Calculated properties

the chlorine–hafnium neutral-atom pair in isolation (lowest electronic state found, relative to the separate atoms) was studied in scalar-relativistic CCSD(T) (remark: not checked against measurements; lacks spin-orbit coupling, which matters here), where its interaction energy (1 Å apart) equals 130.0 eV, its interaction energy (1.1 Å apart) equals 84.22 eV, its interaction energy (1.2 Å apart) equals 55.33 eV, its interaction energy (1.3 Å apart) equals 35.21 eV, its interaction energy (1.4 Å apart) equals 21.78 eV and its interaction energy (1.5 Å apart) equals 12.63 eV. Within RPBE//r²SCAN+rVV10, the reaction CBr4(g) → CBr3* + Br* (dissociative adsorption; CBr3 goes to the As atom and Br to the Ga atom) at two bonded surface atoms (bare Ga and bare As) on clean (111)A surface of GaAs with 2×2 reconstruction (1.66 nm² cell) (remark: not checked against measurements; other bonds change too) is found to have a reaction energy (from the separated reactants to the product) of -0.47 eV.